Calculated properties

| compound | space group | system | theory | calculated bandgap energy [eV] | expt. |
|---|---|---|---|---|---|
| zinc blende SiGe | - | under biaxial strain of +1% in the (001) plane | PBE0 | 1.57 | Si0.5Ge0.5 (alloy, amorphous): optical gap = 1.43 eV (film, hydrogenated a-Si,Ge:H, about 50 at.% Ge, magnetron sputtered, Tauc plot) |
| InGa2Al3N6 | Cm, no. 8 | uniaxially strained by +1% along [001] | HSE06@PBE | 3.16 | - |
| hexagonal YAlO3 | - | under biaxial strain of +3% in the (11-20) plane | DFT-PBE | 3.36 | - |
| Sc2PtPdBi2 | R3m, no. 160 | using the Y2PtPdBi2 cell parameters | DFT-PBEsol | 0.00 | - |